GeSb2Se4 (space group R-3m), [0001] axis strained uniaxially by -0.75%
functional: LDA
cell volume per atom: 24.2 Å^3/atom

scandium vanadium zinc nitride (Sc2VZnN) (space group P4/mmm)
functional: PBEsol+SOC
calculated Eg: 0.00 eV

BiSeO (space group I4/mmm)
functional: HSE06
remark: without LO-TO splitting
top zone-centre optical mode: 406 cm⁻¹

intermetallic TaRu3In2 (space group P4/mmm)
functional: PET-MAD-S 1.6 (machine-learned potential)
cell volume per atom: 16.3 Å^3/atom